Calculated properties

When a missing sulfur atom in Ca2P2S6 (space group P21/c, monoclinic) (site 4e at 0.27 0.69 0.95) is calculated with HSE06, the (+2/+1) CTL above the VBM is 0.49 eV, the (+2/+1) CTL below the CBM is 3.74 eV, the (+1/0) CTL above the VBM is 0.77 eV and the (+1/0) CTL below the CBM is 3.46 eV.
We ran r²SCAN+rVV10 with HSE06 band edges on an interstitial hydrogen atom in Nb2PS10 (space group P21212, orthorhombic) (remark: further charges may be stable) and found that its (+1/-1) CTL above the VBM is 0.37 eV and its (+1/-1) CTL below the CBM is 1.99 eV.